We ran DFT-r2SCAN on MgYAu₂(110) surface (P4/mmm) (4.8 Å thick) and found that its work function is 3.5 eV.